DFT results

monoclinic Ge<sub>5</sub>HfN<sub>8</sub> in Pm, monoclinic; PET-OMAD-S (machine-learned potential); shear modulus (VRH average) 52.19 GPa; isotropic Young's modulus in the Voigt–Reuss–Hill (VRH) scheme 140.2 GPa
rhombohedral ScB<sub>4</sub>As<sub>5</sub> in R3m, rhombohedral; DFT (PBEsol); electronic density of states near the Fermi level (within about 0.2 eV) 0.399 states/eV per atom
rhombohedral PbCdSeTe in R3m, rhombohedral, biaxial ε<sub>∥</sub> = -0.5%, (0001) plane; DFT (PBE); ε<sub>⊥</sub> (normal to the (0001) plane) 0.539 %
tetragonal Li<sub>2</sub>SnWO<sub>6</sub> in P4/m, tetragonal, 2.5 GPa; LAK (remark: doubtful); conduction-band effective mass 1.76 m0